We ran r2SCAN+rVV10 on H2 adsorbed on a full inhibitor layer of acetic acid (bound by AcOH → C2H3O2* + ½ H2; 5.6 per nm²) on bare TiN(100) (1.78 nm² cell) (remark: this method missed its lab check on layers' densities and losses) and found that its adsorption energy for molecular (undissociated) adsorption, negative if favorable is -0.11 eV.